Compound & Space group & Method & Imaginary part of the dielectric constant due to interband transitions at 3 eV & Imaginary part of the dielectric constant due to interband transitions at 5 eV \\
\hline
tetragonal Ba$_2$NRh & P4/mmm & r2SCAN+rVV10 & 4.1 & 3.0 \\